Compound	Case	Method	Remark	NN distance around Ge [Å]
added Ge atom in a-Zr2Al2O7	charge +4 e, most stable site in each amorphous cell, cell-averaged	r²SCAN	this method missed its lab check; a learned potential made the glass	1.77